DFT results

Formula  Symmetry  System  Method  Remark  Result
HgFeC4N4S4  I-4  -  DFT-r2SCAN  -  density of states within about 0.4 eV of the Fermi level 0.121 states/eV per atom; spin polarisation near the Fermi level -99.99 %; largest spin moment on one atom 3.484 μB
In3AlP2As2  P3m1  Si_As defect (next to 4 In), substitution level 1/8  DFT-r2SCAN  -  lattice constant a 4.138 Å; lattice constant c 13.78 Å; mean distance from the doped site to its 4 nearest neighbours 2.547 Å; change in volume per atom -0.408 %
Ba3Cu2O5  -  (010)-cut slab, about 8 Å thick, orientation given in the ordered crystal's axes, with calcium in place of the outermost barium  HSEsol  -  ionization energy 4.2 eV
PdNiAuIn2  P3m1  -  MACE-MPA-0 (machine-learned potential)  -  formation energy -0.2 eV/atom
AuAsTe  Pnma  V_Te⁰ defect, vs. pure elements, 24 atoms/cell  DFT-r2SCAN  -  formation energy 1.4 eV
SrMgPt2Zn  I-4m2  (100)-oriented surface, 4.2 Å thin film  r2SCAN+SOC  -  work function 3.2 eV
In4Se3S  Pm  two-dimensional (2D) nanosheet, number of layers: 1  HSE06+D3  -  computed smallest direct gap 2.487 eV
Li2In4Bi2SeS3  C2  -  BEEF-vdW  doubtful: it includes the strain energy of another functional's geometry  energy of mixing from LiIn2BiSe2 and LiIn2BiS2 in the I-4m2 structure 0.436 meV/atom